bare W(110), reaction HfCp(NMe2)3 → Hf(C5H5)(NMe2)2* + NMe2* (HfCp(NMe2)3 = (cyclopentadienyl)tris(dimethylamido)hafnium) at a full inhibitor layer of ethanol (bound by EtOH → C2H5O* + ½ H2; 6.7 per nm²), less one molecule per cell,, 1.48 nm² cell, gas at 10 Pa
functional: transition-state theory on rev-vdW-DF2//r²SCAN+rVV10
remark: not checked against measurements; a higher saddle may lie on the way; an unconfirmed saddle; its electronic state is in doubt; the reference layer relaxed to a lower form; with estimated vibrations
log10(k/s⁻¹) from the adsorbed state at 250 °C: -24.9

amorphous SiO2 with 4.1 OH per nm², reaction Ru(chd)(CO)3 → Ru(chd)(CO)2* + CO (Ru(chd)(CO)3 = tricarbonyl(1,3-cyclohexadiene)ruthenium) at a full inhibitor layer of bis(dimethylamino)dimethylsilane (bound by SiMe2(NMe2)2 + H* → SiC4H12N* + C2H7N; 2.1 per nm²), 1.45 nm² cell, gas at 10 Pa
functional: transition-state theory on optB88-vdW//r²SCAN+rVV10
remark: not checked against measurements; one patch of a glass that a learned potential made; the slab has a lower form; with estimated vibrations
log10(k/s⁻¹) from the adsorbed state at 250 °C: -7.7

amorphous Al2O3 surface with an OH density of 7.2 nm⁻², reaction SiMe3(NMe2) → SiMe3* + NMe2* (SiMe3(NMe2) = (dimethylamino)trimethylsilane), 1.11 nm² cell, gas at 10 Pa
functional: transition-state theory on rev-vdW-DF2//r²SCAN+rVV10
remark: this method missed its lab check on sticking probabilities; one patch of a glass that a learned potential made; the slab has a lower form; with estimated vibrations
log10(k/s⁻¹) from the adsorbed state at 250 °C: 0.1

Ru(0001) (clean surface), reaction Ru(tmm)(CO)3 → C7H5O3Ru* + H* (by C-H scission; Ru(tmm)(CO)3 = tricarbonyl(trimethylenemethane)ruthenium) at a full inhibitor layer of butanal (bound by butanal → C4H7O* + ½ H2; 3.8 per nm²), less one molecule per cell,, 1.57 nm² cell, gas at 10 Pa
functional: transition-state theory on optB88-vdW//r²SCAN+rVV10
remark: not checked against measurements; an unconfirmed saddle; the inhibitors move aside, over an unknown barrier; with estimated vibrations
log10(k/s⁻¹) from the adsorbed state at 250 °C: 8.2

amorphous Si3N4 with 4.3 NH2 and 4.3 NH per nm², reaction Mo(CO)6 → MoC6O6(NH2)* (in which the surface's Si-N bond parts, with what it took from the surface in brackets) at a full inhibitor layer of HCOOH (bound by HCOOH + NH2* → CHO2* + NH3; 4.3 per nm²), 1.16 nm² cell, gas at 10 Pa
functional: transition-state theory on HSE06-D3(BJ)//r²SCAN+rVV10
remark: not checked against measurements; its edge-sharing tetrahedra may be unusually reactive; one patch of a glass that a learned potential made; the slab has a lower form; with estimated vibrations
log10(k/s⁻¹) from the adsorbed state at 250 °C: -3.1

amorphous HfO2 with 6.7 OH per nm², reaction O-[C5H13O2Si]* + HfCp(NMe2)3 → O-Hf(C5H5)(NMe2)2* + [C5H13O2Si]NMe2* (HfCp(NMe2)3 = (cyclopentadienyl)tris(dimethylamido)hafnium) at a full inhibitor layer of trimethoxy(propyl)silane (bound by Si(nPr)(OMe)3 + H* → SiC5H13O2* + CH4O; 2.5 per nm²), less one molecule per cell,, 1.19 nm² cell, gas at 10 Pa
functional: transition-state theory on ωB97M-V//r²SCAN+rVV10
remark: not checked against measurements; a higher saddle may lie on the way; an unconfirmed saddle; one patch of a glass that a learned potential made; with estimated vibrations
log10(k/s⁻¹) from the adsorbed state at 250 °C: -7.9

Cu(111) (clean surface), reaction Hf(MeCp)2Me(OMe) → Hf(MeCp)2(OMe)* + Me* (Hf(MeCp)2Me(OMe) = methoxo(methyl)bis(methylcyclopentadienyl)hafnium) at a full inhibitor layer of butanethiol (bound by BuSH → C4H9S* + ½ H2; 6.1 per nm²), 1.48 nm² cell, gas at 10 Pa
functional: transition-state theory on rev-vdW-DF2//r²SCAN+rVV10
remark: not checked against measurements; a surface atom is drawn up, over an unknown barrier; from a constrained structure, not a true saddle; with estimated vibrations
log10(k/s⁻¹) from the adsorbed state at 250 °C: -16.1

Cu native-oxide surrogate, Cu2O(100) with 5.6 bridging OH per square nanometer, reaction O-H* + Ru(tmm)(CO)3 → O-Ru(CO)3(tmm·H)* (Ru(tmm)(CO)3 = tricarbonyl(trimethylenemethane)ruthenium) at a full inhibitor layer of acetylacetone (enol) (bound by Hacac + OH* → C5H7O2* + H2O; 2.8 per nm²), 1.43 nm² cell, gas at 10 Pa
functional: transition-state theory on optB88-vdW//r²SCAN+rVV10
remark: not checked against measurements; a higher saddle may lie on the way; from a constrained structure, not a true saddle; the true top may be higher; with estimated vibrations
log10(k/s⁻¹) from the adsorbed state at 250 °C: -14.9

Si(100)-(2×1), with one H on each dimer atom, reaction Si-H* + Ru(PhEt)(Et-chd) → Si-Ru(PhEt)(Et-chd·H)* (Ru(PhEt)(Et-chd) = (1-ethyl-1,4-cyclohexadiene)(ethylbenzene)ruthenium), 1.18 nm² cell, gas at 10 Pa
functional: transition-state theory on rev-vdW-DF2//r²SCAN+rVV10
remark: this method missed its lab check on sticking probabilities; a lower path may exist; crowded by its periodic images; with estimated vibrations
log10(k/s⁻¹) from the adsorbed state at 250 °C: -2.8

bare TiN(100), reaction [C4H9S]* + Ru(tmm)(CO)3 → [C4H9S]Ru(tmm)(CO)2* + CO (Ru(tmm)(CO)3 = tricarbonyl(trimethylenemethane)ruthenium) at a full inhibitor layer of butanethiol (bound by BuSH → C4H9S* + ½ H2; 5.6 per nm²), less one molecule per cell,, 1.78 nm² cell, gas at 10 Pa
functional: transition-state theory on optB88-vdW//r²SCAN+rVV10
remark: not checked against measurements; from a constrained structure, not a true saddle; the reference layer relaxed to a lower form; with estimated vibrations
log10(k/s⁻¹) from the adsorbed state at 250 °C: -19.6

amorphous TiO2 surface with an OH density of 4.1 nm⁻², reaction [C2H3O2]* + Ru(tmm)(CO)3 → [C2H3O2]Ru(tmm)(CO)2* + CO (Ru(tmm)(CO)3 = tricarbonyl(trimethylenemethane)ruthenium) at a full inhibitor layer of acetic acid (bound by AcOH + OH* → C2H3O2* + H2O; 4.1 per nm²), less one molecule per cell,, 1.46 nm² cell, gas at 10 Pa
functional: transition-state theory on ωB97M-V//r²SCAN+rVV10
remark: not checked against measurements; an unconfirmed saddle; one patch of a glass that a learned potential made; with estimated vibrations
log10(k/s⁻¹) from the adsorbed state at 250 °C: -4.8